Within r2SCAN, of the electrons alone, at long wavelengths, AlRhV2O8 (Cm) is found to have a refractive index of 2.753 and a birefringence of 0.407. KCuAu2S2 (P21/m) was studied in r2SCAN, of the electrons alone, where its refractive index equals 2.408 and its birefringence equals 0.569. Within r2SCAN, of the electrons alone, at long wavelengths, NaSnF3 (P63mc) is found to have a refractive index of 1.544 and a birefringence of 0.028. Within r2SCAN, of the electrons alone, at long wavelengths, Na3AsS4 (I-43m) is found to have a refractive index of 2.054 and a birefringence of 0.000.